Formula & Space group & Method & RI at 589 nm (vibration direction 30° from a) & n(589 nm) at 22° from c & Refractive index at 589 nm in a direction 29° from the b axis \\
\hline
rubidium iron bromide RbFeBr3 & P-1 & r2SCAN+U+rVV10 shifted to the HSE06 gap & 1.79 & 1.83 & 1.85 \\